Calculated properties

1. Co(acac)3* + O* → Co(acac)2* + CH3C(O)2CHC(CH3)O* on Co(0001), acac: acetylacetonate: rev-vdW-DF2 (remark: the barrier may be far too high, as the path may not begin at the reactant's lowest pose; DFT didn't follow the whole path) breaking Co-O bond distance at the TS 2.14 Å, carbon-oxygen distance in the activated complex (bond being formed) 2.73 Å, absolute value of the transition-state imaginary frequency, frozen slab 35 cm⁻¹, Bader charge on the adsorbate in the transition state (net) -2.37 e, zero-point energy correction to the forward activation energy 0.01 eV
2. reaction HCl* → Cl* + H* on Si-terminated PtSi(011) (axes b < a < c) precovered with 10.1 Si per nm², in-plane cell area 1.58 nm²: harmonic transition-state theory on r2SCAN+rVV10//rev-vdW-DF2 (remark: the same calculation in rev-vdW-DF2 missed its lab check on clean surfaces' barriers) 200 °C forward rate constant, log10(k/s⁻¹) 11.9, 300 °C forward rate constant, log10(k/s⁻¹) 12.0, 400 °C forward rate constant, log10(k/s⁻¹) 12.0, log10(k_rev/s⁻¹) at 300 °C, per site at unit coverages -1.6, reactive sticking coefficient at 300 °C (log10) -0.1
3. amorphous HfO2 on amorphous In3GaZn2O8, Ga atom (bonded to 4 O at 1.80 to 1.93 Å; 3.7 Å from the defect's centre; 0.9 Å into the amorphous HfO2 from the interface) at N on O's site with added H (charge +6; 1.2 Å into the amorphous In3GaZn2O8 from the interface) in a stack: PBEsol ΔSCF on HSE06 geometries (remark: atoms' shifts narrowly missed their lab check; one small model of the interface; includes a wider rearrangement of the stack; atoms move off their sites) Ga 2p CLS vs. the same atom with the defect absent 0.96 eV, initial-state contribution to the Ga 2p core-level shift relative to the same atom without the defect 1.02 eV, final-state term of ΔEB(Ga 2p) relative to the same atom in the defect-free model -0.06 eV
4. F-43m ZnTe host with chlorine incorporated at 3.12% of the tellurium lattice positions (5.6×10²⁰ cm⁻³), periodic dopants (q = 0), undoped r2SCAN+rVV10 cell: r²SCAN (remark: not checked against measurements) average linear lattice strain if the cell were allowed to relax -0.024 %, solute lattice expansion coefficient (linear strain per solute number density) -0.42 Å3, computed change in Eg due only to the lattice strain from the dopants 0.004 eV
5. HfZrO4 (space group P21), Br on O's site, an ordered alloy, on the 2a site with 2 Zr + 1 Hf + 1 O neighbours at a mean 2.21 Å: r²SCAN r_min(Br–Zr), charge state q = 0 2.45 Å, off-center displacement of Br (charge state 0) 0.31 Å
6. CH2OH adsorbed on Ir(211) precovered with 1.6 acac per nm², 1.82 nm² cell, acac: acetylacetonate: rev-vdW-DF2 (remark: this method missed its lab check on clean surfaces; an adsorbed state may be short-lived; the layer has a lower arrangement that the search missed; the search may have missed a lower arrangement of the layer; the clean surface's cell may differ in width) coverage-induced change in adsorption energy from the clean surface (positive if weaker) 0.05 eV
7. 3C-GaP, Ce_Ga center: r²SCAN QTAIM charge of the Ce atom with the defect in the +1 charge state 1.65 e, QTAIM charge of the Ce atom with the defect in the 0 charge state 1.56 e
8. a-InGaZnO4, O atom (bonded to 1 In, 1 Ga and 2 Zn; 3.13 Å from the defect) at an O vacancy holding one H (charge -1; as H on metal; the missing O was bonded to 3 In; nearest metals In at 1.7 Å, In at 1.8 Å, In at 2.2 Å, Zn at 3.1 Å and In at 3.2 Å): LAK on r2SCAN geometries (remark: such values missed their lab check; a learned potential made the glass; it may ionize in a larger cell; metals trap two of the electrons, and in HSE06 such forms are almost never as stable as charge +1) oxygen-17 quadrupolar coupling C_Q -2.24 MHz
9. zinc-blende GaAs, Ga_As–V_As pair, charge +2, spin 1/2, about Cs symmetry, nucleus: Ga with 1 Ga at 2.45 Å and 3 As at 2.47 to 2.50 Å, 2.45 Å from the atom with the most spin: HSE (remark: probably depends on the cell's size) site spin magnetisation (Voronoi-cell integration) 0.003 electrons, integrated s spin density inside the atomic PAW sphere -0.003 electrons, p contribution to the site's PAW-sphere spin magnetisation -0.003 electrons, d-projected spin magnetization within the atom's PAW sphere 0.005 electrons
10. ZnS (space group F-43m), in tension along [111], other stresses relaxed: r²SCAN volume change at 13.8% tensile strain 9.3 %, volume change at 15% tensile strain 10.7 %, volume change at 17.5% tensile strain 14.1 %
11. hydroxylated rutile SnO2(110), with 4.7 terminal OH and 4.7 bridging OH per nm², reaction O-H* + Sn(dmamp)2 → O-Sn(dmamp)* + Hdmamp (first ligand exchange; dmamp = 1-dimethylamino-2-methyl-2-propoxo), 1.29 nm² cell: HSE06-D3(BJ)//r2SCAN+rVV10 (remark: not checked against measurements; sensitive to the slab's thickness) E_rxn (separated products vs. separated reactants) -0.94 eV, best-site reaction energy including product desorption, from separated reactants to separated products (best of the sites found) -1.14 eV
12. HF attack on SiH3-Cl with Si–Cl cleavage in water, 3 added explicit waters, c(etchant) = 1 mol/L, along the associative path: r2SCAN-D4/SMD//B3LYP-D4 (remark: this method missed its lab check) activation free energy at 25 °C (largest rise from the reactants or any earlier minimum) 22.6 kJ/mol, base-10 logarithm of the per-bond Eyring rate in s⁻¹ at 25 °C and an etchant concentration of 1 mol L⁻¹ 8.8